First-principles data

Fe4 Pt5 (space group I4/mmm, #139)
functional: DFT-r2SCAN
E(lowest collinear) − E(spin spiral): 0.0 meV per magnetic atom
proportion of the spin-twist energy penalty cancelled by competing interactions: 55 %
canting angle from collinear alignment of the spin spiral's closest spins that rotate relative to each other: 0.00 deg
turn angle per unit length of the magnetic spiral: 0 ° per nm